Calculated properties

monoclinic In3Ga2P5 [C2, monoclinic], germanium-on-phosphorus substitution (Ge_P) (site 1 of 3), 1 in 15 / hybrid DFT (HSE06) / calculated widest band gap in the vicinity of the Fermi level: 1.496 eV / calculated ε(lowest unoccupied) − ε(highest occupied): 0.000 eV